Compound, Space group, System, Method, Average displacement of first-nearest-neighbor atoms away from the defect site [angstrom], Largest atomic shift in the host crystal [angstrom]
Mo5Nb3CN7, Pm, "neutral Nb antisite on the Mo site (site 1 of 5), 32 atoms/cell", r2SCAN meta-GGA, 0.023, 0.032